* α-Al2O3 (0001), clean surface, reaction Al* + BBr3(g) → [1 B in Al's place]* + AlBr3(g) at a top Al atom (originally bonded to 3 O), 1.37 nm² cell: ωB97M-V//r2SCAN+rVV10 (remark: not checked against measurements) reaction energy of the conversion -2.03 eV
* amorphous In-Zn mixed oxide with a molar In-to-Zn ratio of 1:5, O atom (bonded to 1 In and 3 Zn; 3.90 Å from the defect) at an O vacancy (charge +2; the missing O was bonded to 3 In; nearest metals In at 2.1 Å, In at 2.3 Å, In at 2.9 Å, Zn at 2.9 Å and Zn at 3.1 Å): DFT-r2SCAN (remark: such values missed their lab check; a learned potential made the glass; includes a lasting rearrangement of the glass) quadrupole coupling C_Q of ¹⁷O 2.70 MHz, field-gradient asymmetry η 0.36
* clean (110) facet of W, HfCl4 adsorbed on a full inhibitor layer of trimethoxy(phenyl)silane (bound by SiPh(OMe)3 → SiC9H13O3* + ½ H2; 1.3 per nm²), 1.48 nm² cell, gas at 10 Pa: transition-state theory on rev-vdW-DF2//r2SCAN+rVV10 (remark: not checked against measurements; the inhibitors move aside, over an unknown barrier; with estimated vibrations) log10 of the equilibrium fractional coverage by the intact molecule, ignoring reactions (250 °C) -2.0
* (0001) surface of β-Si3N4 with 6.0 OH and 6.0 NH groups per square nanometre, reaction O-H* + Hf(NMe2)4 → O-Hf(NMe2)3* + HNMe2 (Hf(NMe2)4 = tetrakis(dimethylamido)hafnium) at a full inhibitor layer of (dimethylamino)trimethylsilane (bound by SiMe3(NMe2) + H* → SiC3H9* + C2H7N; 2.0 per nm²), less one molecule per cell,, 1.50 nm² cell, gas at 10 Pa: transition-state theory on optB88-vdW//r2SCAN+rVV10 (remark: not checked against measurements; from a constrained structure, not a true saddle; the slab has a lower form; with estimated vibrations) Arrhenius activation energy of the reaction from the adsorbed state (250 °C) 0.09 eV, log10 of the rate constant of the reaction from the adsorbed state in s⁻¹ (250 °C) 12.2, log10 of the reverse rate constant in s⁻¹ (250 °C) 5.1, log10 of the reaction probability per collision (250 °C) 0.0
* V (space group Im-3m): DFT-r2SCAN (remark: not checked against measurements) share of the projected density of states at the Fermi level (V s orbitals) 8 %, share of the projected density of states at the Fermi level (V p orbitals) 5 %, share of the projected density of states at the Fermi level (V d orbitals) 87 %
* Si2Ti (space group Fddd), stoichiometric crystal, with a the shortest axis and c the longest: PBEsol + transition-state theory with r2SCAN vibrations (remark: the same calculation in r2SCAN missed its lab check on diffusion in compounds; leaves out a mechanism that could be faster; a lower path may exist) Arrhenius activation energy at 300 °C of the net-transport (not tracer) diffusivity of Si (along a) 2.54 eV, log10 of the net-transport (not tracer) diffusivity of Si in cm²/s at 100 °C (along a) -35.7, log10 of the net-transport (not tracer) diffusivity of Si in cm²/s at 300 °C (along a) -23.7, log10 of the net-transport (not tracer) diffusivity of Si in cm²/s at 400 °C (along a) -20.4
* reaction Al(CH3CH(CH2)CH3)3(g) + Ti(N(CH3)2)3Cp(g) → TiAl(s) + 5 CH3C(CH2)CH3(g) + 3 HCN(g) + 7/2 H2(g): CCSD(T) with measured sublimation enthalpies and rev-vdW-DF2's formation energy of the solid reaction enthalpy at 298 K 6.46 eV
* freestanding (001)-oriented tetragonal HfO2 (P42/nmc) thin film with a thickness of 6 cation layers, indexed on a 3.6 × 3.6 × 5.2 Å cell, with 2 NH3 taken up on each face per 25 Å² cell: HSE06 on r2SCAN+rVV10 geometries (remark: not checked against measurements; it may have no barrier to the lower form; only metastable) surface energy (mean of both faces, relative to the crystal and free NH3 at 0 K) 0.66 J/m2, energy relative to the bulk monoclinic (P21/c) phase and free NH3 at 0 K 328.0 meV per cation, energy change from the bare film (per NH3 taken up, negative if favorable) -0.535 eV
* gaseous AlMe(NMe2), name: (dimethylamido)(methyl)aluminium: ωB97X-D3(BJ) zero-point energy 3.214 eV
* amorphous indium gallium oxide (1:2 In:Ga) with one O replaced by N, at an O site originally bonded to Ga at 1.88 Å, Ga at 1.94 Å, Ga at 2.03 Å, Ga at 2.07 Å: DD-PBE0 (remark: a learned potential made the glass; not checked against measurements, and a related check on crystals missed; one site in one model) transition level below conduction band (+1/-1) 1.48 eV, transition level above valence band (+1/-1) 2.60 eV
* isolated neutral Cl–Ar atom pair, lowest electronic state found, classical scattering by the repulsive part of the potential, by centre-of-mass energy: scalar-relativistic MP2 (remark: not checked against measurements; less sure, as one determinant describes the pair poorly) momentum-transfer cross section (at 3000 eV) 0.370 Å²
* bond scission of adsorbed SiF4 that gives SiF3* and F* on molybdenum (110): RPBE//rev-vdW-DF2 (remark: not checked against measurements) reaction energy (each species adsorbed separately) -0.49 eV
* 5-atom Cu cluster on bare Si0.5Ge0.5(100), with buckled dimers (p(2×2)): r2SCAN+rVV10 (remark: this method missed its lab check; reactions weren't searched for, so a lower one may exist) energy of a form that breaks surface bonds, relative to the lowest intact form -0.05 eV
* gas-phase dissociation Si(CH2Ph)F3⁻ → SiF3⁻ + CH2Ph: ωB97M-V//ωB97X-D3(BJ) (remark: not checked against measurements; the ion is at best metastable) dissociation energy at 0 K 0.65 eV
* CCHCHCHCHC on the (111) surface of rhodium: rev-vdW-DF2 shortest bond from adsorbate C to surface Rh 1.97 Å, longest C-C bond length within the adsorbate 1.47 Å
* fcc-Rh(111)/melt-quenched-Ti3SiN4/fcc-Rh(111) stack with a barrier of about 10 Å, the lowest in energy of 3 small samples, listed from the bottom up, close-packed rows parallel, the two leads aligned: RPBE (remark: the same calculation in r2SCAN missed its lab check; a learned potential made the glass) rigid work of separation (at the weakest rigid cut) 2.97 J/m², relaxed work of separation (at the weakest rigid cut) 2.75 J/m², rigid work of separation (between the lower Rh and the Ti3SiN4) 3.62 J/m², rigid work of separation (between the Ti3SiN4 and the upper Rh) 4.16 J/m²
* B in an interstitial site at the commensurate RuAl(110)/3C-SiC(111) interface with Si termination on the SiC side, one solute atom per 1.64 nm², matched at 13:20 surface cells, rotated by 16.1°, SiC strained by 0.8% and -1.3%: DFT-r2SCAN (remark: this method missed its lab check; an idealized interface, with no sites tried inside the SiC; the host has moments that may be an artifact; a lower, rearranged form isn't counted) Rice-Wang change in the work of separation per solute atom (negative if embrittling) (solute on the RuAl fracture surface) 0.28 eV, change in the work of separation per area (solute on the RuAl fracture surface) 0.03 J/m²
* clean CoSi2(111) with the surface stacking sequence Si/Co/Si, surface Co atom (bonded to H and 7 Si; 0.5 Å below the adsorbate-free surface's top heavy atom) beside reacted HI (split into I (on Co and Si) and H (on Co)), coverage 0.91 per nm²: r2SCAN+rVV10 (remark: other products may be lower) bond length Co-H 1.57 Å, shortest bond length Co-Si 2.24 Å, longest bond length Co-Si 2.37 Å
* gaseous TaOI2, name: diiodooxotantalum: CCSD(T)//ωB97X-D3(BJ) (remark: not checked against measurements; a ground state's spin is unsure) adiabatic electron affinity 1.96 eV
* gaseous TaF5, 10 Pa in 100 Pa of N2: ωB97M-V//PBE0-D3(BJ) (remark: not checked against measurements) log10 of the equilibrium fraction of formula units that are monomers (100 °C) -1.8, log10 of the equilibrium fraction of formula units that are monomers (200 °C) 0.0, log10 of the equilibrium fraction of formula units that are monomers (300 °C) 0.0, log10 of the equilibrium fraction of formula units that are monomers (400 °C) 0.0
* gaseous pentakis(dimethylamido)tantalum (Ta(NMe2)5), N atom (bonded to 2 C and Ta; N-C 1.45 Å, N-Ta 1.98 Å), isolated molecule: r2SCAN on r2SCAN+rVV10 geometries Bader charge of N (ground state) -1.29 e, Bader charge of N (with the core hole, counting its charge) -1.19 e
* Y adatom on Al-terminated D019 Al3Y(10-11), ideal cut, lowest-energy termination: PBEsol + transition-state theory with r2SCAN vibrations (remark: the same calculation in r2SCAN missed its lab check on pure metals' adatoms; its lowest form is Y on Al's site plus Al adatom; this ideal face wouldn't be stable in equilibrium) log10 of the defect's own diffusion coefficient in cm²/s at 300 °C (along [010]) -7.8, log10 of the surface mass-transport diffusivity δD in cm³/s at 100 °C (along [010], stoichiometric crystal) -34.4, log10 of the surface mass-transport diffusivity δD in cm³/s at 300 °C (along [010], stoichiometric crystal) -25.3, log10 of the surface mass-transport diffusivity δD in cm³/s at 400 °C (along [010], stoichiometric crystal) -22.8
* an isolated pair of neutral Mg and Re atoms, lowest electronic state found, spin-unrestricted: scalar-relativistic r2SCAN net number of unpaired spins (2.4 Å apart) 5, net number of unpaired spins (2.6 Å apart) 5
* dissociative electron attachment to gas-phase AlCl2(NiPr2) producing AlCl2⁻ and NiPr2: B2GP-PLYP-D3(BJ)//ωB97X-D3(BJ) (remark: not checked against measurements) thermochemical threshold energy at 0 K 1.72 eV
* gas-phase EI fragmentation pathway AgCl(C2H4) + e⁻ → [AgCl]⁺ + C2H4 + 2e⁻: CCSD(T)//ωB97X-D3(BJ) (remark: not checked against measurements) thermochemical threshold energy at 0 K 11.09 eV
* reaction Ti(N(CH3)2)2* + H* → Ti(N(CH3)2)* + HN(CH3)2* on Al-terminated Al3Ti(110): harmonic transition-state theory on rev-vdW-DF2 (remark: this method missed its lab check on barriers; the program warned about an electronic state; the saddle is only one stage's, and another may be higher; DFT didn't follow the whole path) log10 of the backward rate constant in s⁻¹ (300 °C, per site at unit coverages) 7.9
* gaseous MnCp(OH)⁺, quintet, cation of: (cyclopentadienyl)(hydroxo)manganese: r2SCAN-D4//ωB97X-D3(BJ) electronic energy of the triplet relative to the quintet 0.29 eV
* solid Ru(C12H12) (C12H12 has SMILES c1c[cH-]c(CCc2ccc[cH-]2)c1), molecular crystal, space group Pbca, 8 formula units per primitive cell, hypothetical packing copied from the Fe analogue: r2SCAN+rVV10//rev-vdW-DF2 (remark: the same calculation in rev-vdW-DF2 missed its lab check on differences between like compounds) static sublimation energy (no vibrations) 98.2 kJ/mol, sublimation enthalpy at 298 K (estimated as the static energy minus 2RT) 93.3 kJ/mol
* amorphous SiO2 surface with Si-CH3 species at an areal density of 4.1 nm⁻², C atom (in a molecule with no bond to the surface; bonded to 3 H and N; one of 8 alike) of intact adsorbed Sn(NMe2)4, coverage 0.69 per nm²: r2SCAN on r2SCAN+rVV10 geometries (remark: one small patch, and a learned potential made the glass) Bader charge of C (ground state) 0.42 e, Bader charge of C (with the core hole, counting its charge) -0.73 e, adsorbate's gain of Bader electrons with the core hole (which overstates the charge transfer) 0.04, range of the initial-state C 1s shifts over the like atoms (highest less lowest) 0.21 eV
* amorphous InGaZnO4 with a low mass density of 5.53 g cm⁻³, Zn atom (neighbours O at 1.99, 2.00, 2.09, 2.11 and 2.11 Å; nearest metal Zn at 3.01 Å; 6.3 Å from the defect) at an O vacancy (charge +1; the missing O was bonded to 3 In and 1 Ga; nearest metals Ga at 2.2 Å, In at 2.3 Å, In at 2.4 Å, In at 2.8 Å and In at 3.0 Å): HSE06 on r2SCAN geometries (remark: a learned potential made the glass; this form is never the stable one in HSE06) net s spin on the atom (in its PAW sphere) 0.002 electrons, net p spin on the atom (in its PAW sphere) 0.003 electrons, net d spin on the atom (in its PAW sphere) 0.005 electrons
* Al-terminated C2/m CuAl(001) with one adsorbed C atom per cell, cut with its top layer 0.22 Å above the next (Al) layer, termination variant 1, 146 Å² surface cell, cell with β = 125°: PBEsol + Boltzmann transport (remark: the same calculation in r2SCAN missed its lab check on pure metals; the bare face reconstructs in this cell) diffuseness 1 - p of electron scattering (share of drift momentum lost, 0 if specular) 0.713, added resistivity times thickness per surface of a thick film (averaged over current directions) 16.55 μΩ cm nm, added resistivity times thickness per surface of a thick film (current along [010]) 12.52 μΩ cm nm, added resistivity times thickness per surface of a thick film (current along [100]) 20.55 μΩ cm nm, diffuse-scattering cross-section per defect 22.7 Å², rise in resistivity times thickness over the clean surface's, scaled to one defect per nm² 5.26 μΩ cm nm
* reactant complex of the gas-phase reaction Hf(CH3O)3Cp + HOSiH2OSiH2OH → Hf(OSiH2OSiH2OH)(CH3O)2Cp + CH3OH, singlet; second reactant: a molecular model of a pair of neighbouring silanols; surface modeled: silica: PW6B95-D3(BJ)//ωB97X-D3(BJ) (remark: not checked against measurements) enthalpy at 298 K relative to the separated reactants -72.9 kJ/mol